r2SCAN gives a film, in (010) orientation, of AlIn2Ir2NiTi3 (thickness ≈ 13 Å, indices referred to the ordered cell, Pb substituted for the outermost In) a WF of 4.23 eV.

r2SCAN+SOC predicts that the rhombohedral Ca2Si2SrZn2(11-20) surface in R-3m, #166 (10.4 Å thick film) has a WF of 3.30 eV.

LDA gives a film, in (100) orientation, of PdSb2Zr (thickness ≈ 8 Å, indices referred to the ordered cell, Bi substituted for the outermost Sb) a WF of 4.20 eV.

r2SCAN+SOC predicts that the tetragonal BaIn2IrPd(100) surface in P4/nmm, #129 (7.0 Å thick film) has a WF of 3.62 eV.

MS0 predicts that the orthorhombic BaIr2Sn2(010) surface in Fddd, #70 (11.5 Å thick film) has a WF of 3.73 eV.

EV93 gives the monoclinic Mo8TaW2(110) surface in C2/m, #12 (8.3 Å thick film) a WF of 3.59 eV.

HSE06 gives the orthorhombic Mo2NiRh(110) surface in Pmmm, #47 (8.8 Å thick film) a WF of 4.84 eV.

PBEsol gives a film, in (0001) orientation, of InSn3 (thickness ≈ 11 Å, Al substituted for the outermost In) a WF of 4.22 eV.

PBEsol predicts that the orthorhombic AuLaPd2(001) surface in Pmma, #51 (13.7 Å thick film) has a WF of 3.90 eV.

PBEsol predicts that the (101) surface of HfTi2Si2 in P4/mbm (6.0 Å film) has a WF of 3.65 eV.

PBEsol gives the tetragonal IrSi3U(100) surface in I4mm, #107 (6.2 Å thick film) a WF of 4.25 eV.

r2SCAN gives the rhombohedral AuBi2Sb(10-10) surface in R-3m, #166 (11.2 Å thick film) a WF of 4.39 eV.